## rhombohedral copper aluminum ditelluride (11-20) surface [R-3m], 4.0 Å slab
GGA-PBEsol results
electron affinity (EA): 3.5 eV

## orthorhombic ordered W0.5Mo0.5O3 [Pmc21], free-standing 2D crystal, 1-layer
DFT-LDA results
remark: doubtful
electron affinity (EA): 8.0 eV

## PbSrCl4, (11-20)-cut slab, slab thickness ca. 8 Å, Miller indices {110} in the underlying cubic lattice, Ge substitution at the outermost Pb positions
PBE0@PBE results
electron affinity (EA): 2.4 eV

## rhombohedral ordered PbS0.6Se0.4 (11-20) surface [R-3m], 8.5 Å slab
GGA-PBEsol results
electron affinity (EA): 3.5 eV

## tetragonal ordered Mg0.5Zn0.5F2 (100) surface [P-421m], 9.5 Å slab
GGA-PBEsol results
electron affinity (EA): 3.9 eV

## GeSb2STe3, free-standing 2D crystal
GGA-PBEsol results
remark: doubtful
electron affinity (EA): 4.3 eV

## monoclinic ordered Ga0.5Al0.5N (010) surface [Cm], 7.9 Å slab
GGA-PBE results
electron affinity (EA): 3.5 eV

## germanium nitride, (0001)-cut slab, thickness: approx. 8 Å
GGA-PBEsol results
electron affinity (EA): 5.3 eV

## hexagonal GaLiGe (11-20) surface [P63mc], 4.2 Å slab
GGA-PBEsol results
electron affinity (EA): 3.5 eV

## monoclinic Al2Si2O7 (001) surface [C2/c], 13.2 Å slab
GGA-PBEsol results
electron affinity (EA): 2.1 eV

## monoclinic ordered ZrSe1.5S0.5 [Cm], free-standing 2D crystal, 1-layer
revTPSS results
electron affinity (EA): 5.3 eV

## monoclinic Ge2Sc2Se2Te3 (010) surface [Cm], 5.7 Å slab
GGA-PBE results
electron affinity (EA): 3.5 eV

## hexagonal boron phosphide [P-6m2], free-standing 2D crystal, 1-layer
r2SCAN meta-GGA results
electron affinity (EA): 4.2 eV

## SbVO4 [I-4m2], (100) surface, 3.9 Å film
LDA+U results
electron affinity (EA): 4.1 eV

## trigonal ordered CdS0.5Se0.5 (11-20) surface [P3m1], 4.3 Å slab
GGA-PBE results
electron affinity (EA): 3.8 eV

## 4H-tin disulfide [P63mc], free-standing 2D crystal, 2-layer stack
HSE06 hybrid DFT results
electron affinity (EA): 5.1 eV
observed: SnS2 (P-3m1): electron affinity = 4.24 eV

## rhombohedral HfSiC2 (11-20) surface [R3m], 9.8 Å slab
HSE06@PBE results
electron affinity (EA): 2.6 eV

## ε-GaTe [P-6m2], sheet, 1 layer
r2SCAN+rVV10 results
electron affinity (EA): 3.8 eV

## tetragonal ZrOSe (100) surface [P4/nmm], 3.6 Å slab
GGA-PBEsol results
electron affinity (EA): 4.4 eV

## KScSTe [R3m], (11-20) surface, 6.1 Å film
GGA-PBE results
electron affinity (EA): 3.2 eV

## monoclinic TiZrN2Cl2 [P2/m], free-standing 2D crystal, 1-layer
r2SCAN meta-GGA results
electron affinity (EA): 5.5 eV

## LaYO3 [P-3m1], (11-20) surface, 5.6 Å film
HSE06 hybrid DFT results
remark: doubtful: the cell's symmetry or starting geometry may have kept it from a lower structure
electron affinity (EA): 1.1 eV

## ZrHf2S3Se3, neutral antisite Zr on the Hf sublattice (Zr_Hf) (next to 2 S and 4 Se) in a sheet, supercell size: 27 atoms
GGA-PBEsol results
electron affinity (EA): 5.2 eV

## FeB-type TiSi [Pnma], (100) surface, 6.5 Å film
r2SCAN meta-GGA results
electron affinity (EA): 2.9 eV